Simulation summary

At the PET-OMat-S+D3(BJ) (machine-learned potential) level, Cd5S2Se2Te in R3m shows a softest optical mode frequency at q = 0 (negative if unstable) of 19.78 1/cm. At the PBEsol level, Al2N3Sc in P3m1 (cell parameters taken from GaAl2N3) shows a softest optical mode frequency at q = 0 (negative if unstable) of 102.0 1/cm. According to HSE06, a sheet of AsCl3 has an E_vac − E_CBM of 3.96 eV. According to vdW-DF-cx, AlGaNAs in P-6m2 (remark: doubtful) has a N(E) within ~0.2 eV of EF of 0.043 states/eV per atom.